Formula; Symmetry; Case; Theory; Remark; Effective mass of electrons [m₀]
Ca3PH3; Pm-3m; on the lattice of Ca3PF3; GGA-PBEsol; -; 0.63
PbTiO3; #74; -; r²SCAN; doubtful; 0.73
calcite-type CdCO3; -; -0.75% biaxial strain in the (10-10) plane; GGA-PBE; -; 0.57
GaAlO3; #161; -3% biaxial strain in the (0001) plane; PBE+D3; -; 0.35
BaZnPF; P4/nmm; -; PBE+D3; -; 0.24
GeSi2N4; #74; -1.6% biaxial strain in the (001) plane; GFN1-xTB (tight binding); -; 0.34
WMoSSe3; #8; -; PBE+D3(BJ); doubtful; 0.53
HfSn3Se6S2; -; two-dimensional crystal, -0.75% biaxial strain in its plane; GGA-PBE; doubtful: the gap is so narrow that the bands may be inverted; 0.35
MgZnO2; P3m1; +1.6% biaxial strain in the (0001) plane, other dimensions held; GGA-PBE; -; 0.25
KLuZr2O6; #25; -; SCAN; -; 0.50
Ca2TiPtO6; #12; -0.5% biaxial strain in the (010) plane; GGA-PBEsol; -; 0.82
Ca2SnTiO6; #25; -; r²SCAN; -; 1.09